Calculated properties

r²SCAN predicts that an extra Al atom in low-density amorphous SiO₂ (charge +2, mean over cells' lowest sites) (remark: this method missed its lab check; the glass is a bond-switching model; charge or spin leaves the guest in some cells) has a minimum interatomic distance to Al of 1.68 Å.
GGA-PBEsol gives Al on Ti's site at the prismatic ⟨a⟩ edge dislocation in Ti [P63/mmc] (Burgers vector 1/3⟨11-20⟩, line along [0001], glide plane (1-100), one defect per 9.2 Å of line) a nearest-neighbor distance of Al in the bulk of 2.82 Å and a q_Löwdin(Al), bulk of -0.90 e.